When K3Bi3USe8 (space group R-3m) is calculated with r2SCAN+rVV10, the enthalpy of formation is -1.0 eV/atom.

We ran DFT-r2SCAN on Ga3Rh2La2 (space group C2/m, #12) and found that its enthalpy of formation is -0.8 eV/atom.

When Mn2CdBr6 (space group C2/m, #12) is calculated with r2SCAN+U+rVV10, the enthalpy of formation is -1.2 eV/atom.

We ran r2SCAN+rVV10 on YNpBr6 (space group C2) and found that its enthalpy of formation is -2.0 eV/atom.

When ordered Mg2Ge0.5Si0.5 (space group R-3m, #166) is calculated with DFT-r2SCAN, the enthalpy of formation is -0.3 eV/atom.

When Am3Mn4YO12 (space group Pm, #6) is calculated with r2SCAN+U, the enthalpy of formation is -2.8 eV/atom.

When Ga5CoSm (space group P4/mmm, #123) is calculated with DFT-r2SCAN, the enthalpy of formation is -0.5 eV/atom.

When Ni8Si2B (space group C2/m, #12) is calculated with DFT-r2SCAN, the enthalpy of formation is -0.3 eV/atom.

When SrCeAs2O8 (space group I-4, #82) is calculated with DFT-r2SCAN, the enthalpy of formation is -2.4 eV/atom.

We ran DFT-r2SCAN on PtSrGe2 (space group R-3m, #166) and found that its enthalpy of formation is -0.7 eV/atom.

When C10H18O10Sr (space group P-1, #2) is calculated with r2SCAN+rVV10, the enthalpy of formation is -0.8 eV/atom.

We ran DFT-r2SCAN on Ti3ZrCa4Si4O20 (space group P-1, #2) and found that its enthalpy of formation is -3.3 eV/atom.